Q: What does r²SCAN give for ZrGaCuS3 [No. 63]?
A: The volume per atom is 19.9 Å³/atom.

Task: estimate the r²SCAN+rVV10 result for Eu2CaAsBr3 [No. 123].
Answer: net magnetic moment μ 2.00 μ_B/atom